With r²SCAN on r²SCAN+rVV10 geometries, we obtain for intact adsorbed SiH3(NiPr2) on pristine TiN(100) (at a coverage of 0.86/nm²) a work function after adsorption of 2.63 eV.